First-principles data

formula  symmetry  case  functional  remark  ionization potential (IP) [eV]  measured
Ba2Zn2O2SeTe  P3m1  (11-20) surface, 6.3 Å film  HISS+SOC  -  5.0  -
ThPo2Br2  C2/m  (001) surface, 13.5 Å film  DFT (PBEsol)  -  4.9  -
HgZn2Se3 (mercury zinc selenide)  Cc  (010) surface plane, film 18.5 angstroms in thickness  DFT (PBEsol)  -  5.5  -
Na2TlNbO4 (sodium thallium niobium oxide)  I-42m  (100) surface plane, film 11.8 angstroms in thickness  hybrid DFT (HSE06)  -  6.9  -
Cr4SnS8 (chromium tin sulfide)  F-43m  (001) surface plane, film 10.0 angstroms in thickness  DFT (r2SCAN)  -  5.6  -
Cs2HOCl  -  film, in (010) orientation,, thickness ≈ 9 Å, indices referred to the ordered cell  DFT (LDA)  -  4.9  -
MgCoO3 (magnesium cobalt oxide)  R-3  (10-11) surface plane, film 8.1 angstroms in thickness  r²SCAN+rVV10  -  5.1  -
MgPb2S2Se  P3m1  (11-20) surface, 10.1 Å film  HSE03  -  4.9  -
Mo2VO6 (molybdenum vanadium oxide)  P42/mnm  (001) surface plane, film 4.2 angstroms in thickness  HISS  doubtful: this k-mesh is coarse for a metal  6.6  -
ScSb3Se4Te2  -  2D sheet  DFT (PBEsol)  doubtful  5.6  -
lithium oxide (Li2O)  P42/mnm  (001) surface plane, film 4.6 angstroms in thickness  hybrid DFT (HSE06)  -  5.6  -
SrCa2Te3  Immm  (010) surface, 16.1 Å film  HSE03  -  4.9  -
Sc2S2BrI  Pmm2  2D sheet, 1L  r²SCAN+rVV10  doubtful  6.5  -
In2Ga3AsSb4(010) surface  Imm2  film 8.8 angstroms in thickness  HISS  -  5.0  -
Ga3TeSeS  -  Al substituting for Ga (next to 1 Ga and 3 Se) in a sheet, 1 in 18  HISS+SOC  doubtful  5.8  -
CrI3  R-3  sheet, 2 layers  r²SCAN+rVV10  -  6.1  -
Ga4AlAs5 (gallium aluminum arsenide)  Imm2  (100) surface plane, film 4.0 angstroms in thickness  optB88-vdW  -  5.3  -
scheelite scandium vanadate(001) surface  -  film 7.9 angstroms in thickness  HISS  -  9.6  -
CdGa4Bi4S (cadmium gallium bismuth sulfide)  R3m  (010) surface plane, film 6.6 angstroms in thickness  DFT (PBEsol)  -  4.4  -
tin monosulfide (SnS)  P4/nmm  (001) surface plane, film 11.8 angstroms in thickness  DFT (r2SCAN)  -  4.7  SnS (Pnma): ionisation energy 4.71 eV (single crystal, 300 K, XPS)
silver indium selenide (AgInSe2)  P3m1  (11-20) surface plane, film 6.4 angstroms in thickness  DFT (r2SCAN)  -  5.5  -
InGaSeTe  P63mc  2D sheet, 2 ML  r²SCAN+D3(BJ)  doubtful  5.9  -
GaAl2BN4  I-4  (100) surface, 8.5 Å film  r²SCAN+D3(BJ)-ATM  doubtful: a missing or small moment may come from starting with too little spin, or none  6.0  -
ZrS3  -  sheet  SCAN  -  6.3  -
RbSrCl2Br(101) surface  P4/mbm  film 7.0 angstroms in thickness  rMS-RPBEl  doubtful: the cells may differ in a second way, such as a distortion that only some of them made, so their differences needn't come from the stated change  5.9  -
calcium fluoride (CaF2)  Fm-3m  (311) surface plane, film 16.3 angstroms in thickness  vdW-DF3-opt2  -  7.6  CaF2 (Fm-3m): ionisation energy 11.96 eV (printed as work function, Fermi energy plus half the gap)
Ba2AuP (barium gold phosphide)  R-3m  (11-20) surface plane, film 9.3 angstroms in thickness  HSEsol+SOC  -  3.5  -
CdBr2  P63mc  sheet, 4 layers  rVV10  -  7.3  -
Na3CrO4  -  (100) film, about 10 Å thick (on the ordered crystal's own axes), with Se for the outermost O  hybrid DFT (HSE06)  -  6.0  -
germanium monoxide (GeO)  -  aluminum replacing germanium in a sheet, doped with 6.25% aluminum  hybrid DFT (HSE06)  doubtful  4.7  -
RbLi2BiCl6 (rubidium lithium bismuth chloride)  R-3  (11-20) surface plane, film 6.6 angstroms in thickness  BLYP+D3(BJ)  doubtful: the cells may differ in a second way, such as a distortion that only some of them made, so their differences needn't come from the stated change  6.7  -
Na5InO4 (sodium indium oxide)  Pmmn  (001) surface plane, film 10.9 angstroms in thickness  PBEsol+D3(BJ)  -  4.2  -